Task: estimate the PET-OMat-S (machine-learned potential) result for PdNi2AgIn2 intermetallic [Cmmm, no. 65].
Answer: VRH shear modulus G 34.44 GPa, E_Hill 92.25 GPa, Hill-averaged Poisson ratio 0.339, polycrystalline longitudinal sound velocity 4.098 km/s, transverse wave speed cT in a polycrystalline solid 2.020 km/s and Debye temperature (elastic) 255.7 K